Simulation summary

- gaseous BCl(NH2)2, name: diaminochloroborane: binary-encounter-Bethe (BEB) theory on G0W0 levels//ωB97X-D3(BJ) (remark: this method missed its lab check) σ<sub>max</sub> (total electron-impact ionization) 10.8 Å²